- Mn6Si2B (P-62m): r2SCAN mean atomic volume 12.0 A^3/atom